Sr$_6$AlIr$_2$O$_{12}$ (C2/m, no. 12) by r2SCAN → DOS at the Fermi level (SOC included) 0.13 per eV per atom
Ba3MgIr2O9 (P63/mmc) by r2SCAN → magnitude of the Ir quadrupole coupling constant 399 MHz, highest NQR transition frequency for Ir 200 MHz
orthorhombic Ni$_3$B(010) contact on rhombohedral Ge$_4$As$_2$Te$_7$(0001) by r²SCAN+rVV10 with HSE06 band edges (remark: this method failed a lab check: a barrier's change between two metals on one substrate) → n-type SBH 0.22 eV
Ga$_2$Te$_2$Se (Cc, no. 9) by r²SCAN+rVV10 and r²SCAN → electron-polaron mass m$_{pol}$ 0.32 m_e, polaron-renormalised hole mass 0.75 m_e
Y3CP (Cmcm) by r2SCAN → total magnetic moment per atom 0.00 μB per atom
rhombohedral Ge$_4$As$_2$Te$_7$(0001) with a monoclinic V$_2$O$_5$(001) overlayer by r²SCAN+rVV10 with HSE06 band edges (remark: this method missed its lab check) → barrier height for electrons going from Ge$_4$As$_2$Te$_7$ to V$_2$O$_5$ 0.05 eV
CrFe$_7$Al$_4$ (P-3m1, no. 164) by r²SCAN + spin-orbit coupling → anisotropy constant K -0.36 MJ/m³, MCA energy -0.041 meV per magnetic atom
Sn(100) on Pb-terminated tetragonal perovskite-type PbTiO$_3$(100) by r²SCAN+rVV10 → interface spacing 3.01 Å
Ti$_5$AuIn$_4$ (P4/mmm, no. 123), 197Au Mössbauer parameters by r2SCAN → Au quadrupole splitting -2.12 mm/s, EFG tensor eigenvalue V$_{zz}$ for Au -20.0 ×10²¹ V/m², η$_Q$(Au) 0.00
V$_{12}$Rh$_3$Ir (Pmmm, no. 47) by r2SCAN → EFG tensor eigenvalue V$_{zz}$ for Ir -0.11 ×10²¹ V/m², η$_Q$(Ir) 0.59, magnitude of the Ir quadrupole coupling constant 2.17 MHz, highest NQR transition frequency for Ir 1.14 MHz
TlDySe$_2$ (R-3m, no. 166), missing selenium atom (v$_\text{Se}$) by DD-RSH-CAM (remark: further charges may be stable; 4f levels left out) → E(+2/+1) - E$_{VBM}$ 0.75 eV, E$_{CBM}$ - E(+2/+1) 1.08 eV, E(+1/0) - E$_{VBM}$ 0.97 eV, donor ionization energy (+1/0) 0.87 eV
BaP$_8$ (P-1, no. 2), mobile holes (h⁺) by r²SCAN + spin-orbit coupling (remark: The undoped crystal's own electrons and holes change the coefficient by 10 μV/K or more up to 10¹⁸ per cm³ at 900 K, and the second set's often at heavier doping and lower temperature too. Those values hang on the gap, and on giving electrons and holes the same relaxation time. r2SCAN usually makes a gap too narrow. HSE06 gives these bands a gap of 1.44 eV) → Seebeck coefficient (1e+21 cm⁻³ doping, 600 K) 69 uV/K